First-principles data

Formula  Space group  System  Method  Energy of formation [eV/atom]
Pd2Au5Zn  Pbam  -  DFT-r2SCAN  -0.20
InSiO<sub>3</sub>  P-31m  -  DFT-HSE06  -2.25
Zn<sub>15</sub>Be<sub>16</sub>GeSe<sub>32</sub>  I-4  no spin  B3LYP  -0.91
Ti<sub>8</sub>N<sub>8</sub>H  F-43m  no spin  DFT-r2SCAN  -1.69
Ga35BSe36  P3m1  -  HSE06+D3  -0.65
In<sub>2</sub>BiSb  I-42d  -  r2SCAN+rVV10  -0.12
MgAuZn<sub>2</sub>  Cmcm  -  DFT-r2SCAN  -0.28
K<sub>3</sub>Tl(TeO<sub>3</sub>)<sub>2</sub>  P-3  -  DFT-r2SCAN  -1.45
Pd<sub>5</sub>HgAs  P4/mmm  -  DFT-r2SCAN  -0.34
SrLu<sub>2</sub>S<sub>4</sub>  Pnma  -  DFT-r2SCAN  -2.40
Ba<sub>6</sub>ZrO<sub>8</sub>  I4/mmm  -  DFT-r2SCAN  -3.02
orthorhombic MgGeN2  Pna21  -  DFT-HSE06  -0.63